Calculated properties

LAK + Boltzmann transport with a constant mean free path run on LuAl [Pbcm], r2SCAN structure, axes c < a < b (remark: the same calculation in r2SCAN missed its lab check; the mean Hall coefficient's sign depends on the scattering that is assumed) finished: ordinary weak-field Hall coefficient at 295 K (negative if electron-like) (field along a) = -0.214 ×10⁻¹⁰ m³/C, ordinary weak-field Hall coefficient at 295 K (negative if electron-like) (field along b) = -2.39 ×10⁻¹⁰ m³/C, ordinary weak-field Hall coefficient at 295 K (negative if electron-like) (field along c) = 0.233 ×10⁻¹⁰ m³/C, ordinary weak-field Hall coefficient at 295 K (negative if electron-like) (averaged over directions) = -0.791 ×10⁻¹⁰ m³/C